DFT results

| formula | space group | theory | lowest zone-centre optic mode frequency (negative when imaginary) [cm⁻¹] |
|---|---|---|---|
| AuH2Li | R-3m | PET-OMAD-S (machine-learned potential) | 230.0 |
| MoV3 | Cmcm | DFT (PBEsol) | 181.7 |
| NbNiSi | P4/nmm | DFT (PBEsol) | 148.7 |
| AlInScY | F-43m | MACE-MPA-0 (machine-learned potential) | 130.6 |
| Ag5Au6Sn | C2/m | DFT (PBEsol) | 36.37 |
| Br6Li2Pd | P-31m | rVV10 | 47.96 |
| Ga2Ti5Zn | I4/mmm | MACE-MPA-0 (machine-learned potential) | 114.6 |
| IrTiZn2 | P21/m | PET-MAD-S 1.6 (machine-learned potential) | 58.51 |